DFT results

- Cu9P4 (Pm-3m): r2SCAN ρ 6.83 g/cm^3, E_hull (compound itself excluded from the hull) 43 meV/atom, E_coh per atom 3.81 eV/atom, electronic density of states at the Fermi level N(EF) 0.28 per eV per atom